Computed values

[r2SCAN+rVV10] CaAlVO5 in C2/c: E_form = -3.10 eV atom⁻¹
[r2SCAN+rVV10] Ba2ZrSe4 in I4/mmm: atomic volume = 31.2 A^3/atom
[HSE] LiCdInS2 in P3m1: net magnetization = 0.00 μB per atom
[r²SCAN] LiSc2H3O2 in R3m: electronic dielectric constant = 6.42, minimum optical vibrational frequency = 170 cm⁻¹, highest Γ-point phonon frequency including LO–TO splitting = 1419 cm⁻¹, greatest of the three principal refractive indices = 2.62, maximum principal-axis Born charge Z* for Sc = 4.37 e
[r2SCAN+rVV10] NbS2ICl in C2/m: calculated Eg = 1.41 eV
[PBEsol with the coupling to phonons] SrAl3Si in P4/mmm: linear specific heat coefficient = 8.33 mJ/(mol K²)
[r2SCAN+rVV10] ScNiSi3 in Cmmm: energy above the convex hull of competing phases = -26 meV atom⁻¹, total density of states (TDOS) at EF = 0.24 per eV per atom
[GGA-PBEsol] Ti2AsN in P6_3/mmc: smallest principal value of the phonon-limited resistivity tensor at 300 K = 23.29 micro-ohm cm, ratio of the resistivity along the least conductive direction to that along the most conductive = 1.05, ρph(77 K) from Ziman's resistivity formula = 1.52 micro-ohm cm, temperature coefficient of the phonon-limited resistivity at 300 K = 0.449 % per K, τ_Drude(300 K) = 19.0 fs, ħω_p (PBEsol) = 3.27 eV
[r2SCAN+rVV10] TiBCl in P-3m1: net magnetization = 0.00 μB per atom
[PBEsol, at 300 K with vibrations] LuCoC2 in Amm2: V(300 K) from PBEsol including phonons = 11.16 A^3/atom
[r²SCAN] CsPtAg in P4/mmm (remark: the magnetic order is undecided): maximum atomic magnetic moment μ_max = 0.21 Bohr magnetons, saturation magnetisation μ_0M_s = 0.03 T, magnitude of the spin polarisation of the Fermi-level density of states = 66 %, min(E_non-FM) − EFM = 0.6 meV per magnetic atom
[derived from a calculation of masses (PBEsol's bands fitted to HSE06's, without spin-orbit coupling)] Ca2ThP2Br2 in R-3m: limited electron density-of-states effective mass (HSE06) = 1.34 m_e
[r²SCAN] PaOs2 in Fd-3m: spin polarization of the current (negative for minority spin) = 0.0 %, minimum plasma frequency over all directions = 3.80 eV, ωp (maximum over directions) = 3.80 eV, resistivity scaling figure of merit ρ0 × λ = 8.4 10⁻¹⁶ Ω m², best-axis resistivity scaling figure of merit ρ0 × λ = 8.4 10⁻¹⁶ Ω m², product of bulk resistivity and mean free path along the least favourable axis = 8.4 10⁻¹⁶ Ω m²
[r²SCAN] Cs2Y2(SeO5)(SeO4)2 in C2/c (remark: without LO-TO splitting): highest phonon wavenumber at q = 0 (without LO–TO splitting) = 930 cm⁻¹
[PBEsol, Reuss's bound at 300 K] Y3ZrC2H4 in P-3m1: Reuss lower bound on the bulk modulus at T = 300 K from GGA-PBEsol = 107 GPa
[r²SCAN] Rb2HgO2 in I4/mmm: me* = 1.08 m_e